First-principles data

AgTeO3 (R3) by r2SCANh => magnetic moment 0.00 μB per atom
Fe2SBr2 (P-1) by r2SCAN+rVV10 => highest magnetic moment on any atom 3.55 Bohr magnetons, saturation magnetization 0.00 T
Hf2Fe3Co (P6_3/mmc) by revTPSS => calculated density 11.89 g/cm³, DOS(E_F) 0.91 per eV per atom
AuSb2O6 (P-1) by r2SCAN+rVV10 => magnetic moment 0.00 μB per atom